Simulation summary

1. Ag3Ga2BiSe6 in C2/m, monoclinic: vdW-DF density of states within about 0.4 eV of the Fermi level 0.142 states/eV per atom
2. HfTiFe4 in P-3m1: r2SCAN meta-GGA (remark: doubtful) density of states within about 0.4 eV of the Fermi level 0.568 states/eV per atom, spin polarisation near the Fermi level -7.72 %, shear modulus (Hill average) 88.92 GPa, Young's modulus (Hill average) 222.4 GPa, elastic constant C11 282.1 GPa, elastic constant C12 86.59 GPa